Calculated properties

Within B3LYP-D4/C-PCM with 12 explicit outer waters, [Hf(NCS)(OH)$_{3}$(H$_{2}$O)$_{2}$] in aqueous solution (octahedral, singlet, ligand bound by 1 N; ligand, in any protonation state: thiocyanate) is found to have a mean coordination bond length ⟨Hf–N_lig⟩ of 2.220 Å, an average Hf–OH bond length of 2.030 Å, a d$_{avg}$(Hf–OH₂) of 2.292 Å, a no. of H-bonds donated to outer H₂O of 6 and a number of H-bonds accepted by the solute from the outer waters of 7.